Simulation summary

At the SCAN+rVV10 level, Na3LiGa4C4 (space group P-6m2) shows a volume of 14.4 Å³/atom.